## hcp aluminum in P63/mmc, -2.4% biaxial strain parallel to (0001), zero out-of-plane strain
PBE results
remark: without LO-TO splitting
highest optical phonon frequency at Γ: 325 cm-1